First-principles data

Within HSE06 on r2SCAN geometries, an O atom (bonded to 3 In at 2.05 to 2.16 Å) in a-InGaZnO$_4$ at a low density of 5.24 g/cm³ (pristine structure from quench run 3) (remark: such values missed their lab check; a learned potential made the glass) is found to have an oxygen-17 quadrupolar coupling C_Q of 5.26 MHz.